Calculated properties

Q: What does r2SCAN meta-GGA give for an O atom (bonded to 2 Ga and 2 Zn; 3.57 Å from the defect) at interstitial H (charge +1; as a hydroxyl; nearest metals Zn at 2.3 Å, Zn at 2.6 Å, Zn at 2.6 Å, In at 2.7 Å and In at 2.8 Å) in amorphous In-Ga-Zn-O (In:Ga:Zn = 1:1:2) (remark: such values missed their lab check; a learned potential made the glass)?
A: The nuclear quadrupole coupling constant C_Q of ¹⁷O is 2.88 MHz and the EFG asymmetry parameter η is 0.50.